We ran hybrid DFT (HSE06) on CsIn₅S₈ (#12) and found that its theoretical smallest direct gap is 2.407 eV.
We ran HSEsol on tetragonal rutile SnO₂ and found that its theoretical smallest direct gap is 2.785 eV. Experimentally, it has a band gap of 3.5 eV (approximate).
We ran TM on C₄H₅N₃O₅ (#2) (at 3 GPa) and found that its theoretical smallest direct gap is 2.594 eV.
We ran hybrid DFT (HSE06) on Cd2TiO4 (P4322) and found that its theoretical smallest direct gap is 3.389 eV.
We ran r2SCAN0 on Ta3N5 (Cmcm) and found that its theoretical smallest direct gap is 3.363 eV.
When Cs₂MgCdP₂ (#115) is calculated with hybrid DFT (HSE06), the theoretical smallest direct gap is 1.591 eV.
When NaGaCl₃Br (#1) is calculated with DD-PBE0, the theoretical smallest direct gap is 7.377 eV.
When Cd₅Hg₃S₈ (#156) (P3m1 order with 12% unlike pairs) is calculated with DFT (r2SCAN), the theoretical smallest direct gap is 0.531 eV.
We ran ωB97X on Li₄Ga₂Al₂Se₃S₅ (#1) and found that its theoretical smallest direct gap is 8.819 eV.
We ran DD-r2SCANH on AgCuAl₂S₄ (#121) and found that its theoretical smallest direct gap is 2.953 eV.
We ran hybrid DFT (HSE06) on HfZrO₄ (#65) (+2.25% shear strain between [100] and [001]) and found that its theoretical smallest direct gap is 5.322 eV, its hole mass (harmonic mean over directions) is 1.853 m_e, its energy relative to the unstrained cell is 2.221 meV/atom and its shear stress is 2.511 GPa.
We ran PBE0@PBE on Y2TaNbO8 (Pnc2) (at 12 GPa) and found that its theoretical smallest direct gap is 5.859 eV.
We ran evGW0@r2SCAN on vacancy-ordered double perovskite Rb2PtCl6 (Fm-3m) (+0.5% biaxial strain in the (001) plane) and found that its theoretical smallest direct gap is 4.823 eV.
When Sb₄As₂TeS₃ (#8) (-1.6% uniaxial strain along [010]) is calculated with HSE06+D3, the theoretical smallest direct gap is 0.595 eV, the energy relative to the unstrained cell is 1.556 meV/atom and the uniaxial stress, positive in tension is -1.188 GPa.
We ran hybrid DFT (HSE06) on In₂Al₃N₅ (#12) (+1% biaxial strain in the (001) plane) and found that its theoretical smallest direct gap is 3.407 eV.
When HfTiGe₂O₈ (#82) (+0.8% biaxial strain in the (001) plane) is calculated with DFT (r2SCAN), the theoretical smallest direct gap is 2.980 eV.